Q: What does r2SCAN+U give for KFe2InO5 (C2/c, monoclinic)?
A: The atomic volume is 13.3 Å³ per atom.

Task: estimate the HSE06 result for Sr2CdP2 (Cmc2_1, orthorhombic).
Answer: atomic volume 27.1 Å³ per atom

Task: estimate the r2SCAN+rVV10 result for KOs2O5(OH) (Cc).
Answer: atomic volume 13.4 Å³ per atom

Task: estimate the PBE result for Ta2Ge (Pnma).
Answer: atomic volume 17.1 Å³ per atom